Simulation summary

HSE06 predicts that a Pd-on-Hf substitution (Pd_Hf) in m-HfO2 (spin-polarized, total moment 1 μB at charge state -1 and 0 μB at charge state -2, not the lowest-energy structure but a metastable one at charge state -1) (remark: such energies were too low in their lab check) has a vertical optical emission energy, conduction band to defect, charge -1 before capture of 2.05 eV and a Franck-Condon photoionization energy for electron release from charge -2 of 4.74 eV.
DD-r²SCAN gives an Ir-on-Si substitution (Ir_Si) in 4H-SiC (at the h site of Si, total magnetic moment 0 μ_B for q = +1 and 1 μ_B for q = 0) (remark: such values missed their lab check) a vertical optical emission energy, conduction band to defect, charge +1 before capture of 1.29 eV, a Franck-Condon photoionization energy for electron release from charge 0 of 1.91 eV, a vertical transition energy for radiative hole capture, initial charge state 0 of 1.60 eV and an E_abs for hole photoemission to the valence band from q = +1 (vertical) of 2.21 eV.
HISS gives Cu at an interstitial site (Cu_i) in diamond cubic Si (space group Fd-3m) (spin state with total moment 0 μB for defect charge +1 and 1 μB for defect charge 0) (remark: depends on the cell's size; such values missed their lab check) a vertical optical emission energy, conduction band to defect, charge +1 before capture of 0.09 eV, a Franck-Condon photoionization energy for electron release from charge 0 of 0.11 eV, a vertical transition energy for radiative hole capture, initial charge state 0 of 1.31 eV and an E_abs for hole photoemission to the valence band from q = +1 (vertical) of 1.33 eV.
HISS gives the Si self-interstitial (Si_i) in zinc-blende SiGe (chemically ordered alloy, total spin moment of 1 μ_B in the +1 charge state and 0 μ_B in the 0 charge state) (remark: one charge is never the lowest (negative U); such values missed their lab check) a vertical optical emission energy, conduction band to defect, charge +1 before capture of 0.65 eV and an E_abs for hole photoemission to the valence band from q = +1 (vertical) of 0.70 eV.
HISS predicts that a Pt-on-Si substitution (Pt_Si) in beta-Si3N4 (spin state with total moment 0 μB for defect charge 0 and 1 μB for defect charge -1) (remark: a lower electronic state was found; such values missed their lab check) has a vertical optical emission energy, conduction band to defect, charge 0 before capture of 3.38 eV, a Franck-Condon photoionization energy for electron release from charge -1 of 5.12 eV, a vertical transition energy for radiative hole capture, initial charge state -1 of 1.51 eV and an E_abs for hole photoemission to the valence band from q = 0 (vertical) of 3.24 eV.
r2SCAN predicts that an As-on-N substitution (As_N) in wurtzite GaN (spin state with total moment 1 μB for defect charge +1 and 0 μB for defect charge 0) (remark: such energies were too low in their lab check) has a vertical optical emission energy, conduction band to defect, charge +1 before capture of 1.97 eV and an E_abs for hole photoemission to the valence band from q = +1 (vertical) of 0.40 eV.
HSE06 predicts that a Bi-on-In substitution (Bi_In) in c-In2O3 (on In bonded to 6 O at 2.19 Å on average, magnetization 1 μB per cell at charge +1 and 0 μB per cell at charge 0) (remark: such energies were too low in their lab check) has a vertical optical emission energy, conduction band to defect, charge +1 before capture of 0.13 eV and a Franck-Condon photoionization energy for electron release from charge 0 of 1.62 eV.
r2SCAN predicts that a Tc dopant on a Ga site in beta-gallium(III) oxide (Ga site type: 6 × O at mean 2.00 Å, spin polarization 2 μB at q = +2 and 3 μB at q = +1) (remark: such energies were too low in their lab check) has a vertical optical emission energy, conduction band to defect, charge +2 before capture of 1.85 eV.
DD-r²SCAN predicts that the complex formed by a P-on-Si substitution and a missing O atom (P_Si–v_O) in α-quartz SiO2 (space group P3221) (spin-polarized, total moment 0 μB at charge state +1 and 1 μB at charge state 0, not the lowest-energy structure but a metastable one at charge state 0) (remark: such values missed their lab check) has a vertical optical emission energy, conduction band to defect, charge +1 before capture of 0.74 eV, a Franck-Condon photoionization energy for electron release from charge 0 of 5.67 eV, a vertical transition energy for radiative hole capture, initial charge state 0 of 4.91 eV and an E_abs for hole photoemission to the valence band from q = +1 (vertical) of 9.84 eV.